Calculated properties

crystal  system  method  remark  ³⁵Cl quadrupole coupling constant [MHz]
4H-carborundum  Cl-B pair (Cl<sub>C</sub>–B<sub>Si</sub>), 4H polytype, charge +1, spin 1/2, on the hexagonal site of C and the quasi-cubic site of Si, about C1 symmetry, nucleus: Cl with 3 Si at 2.20 to 2.48 Å and 1 B at 2.36 Å, part of the defect, 2.48 Å from the atom with the most spin  r2SCAN on HSE06 geometries  the sign means little, as η is near 1  18.6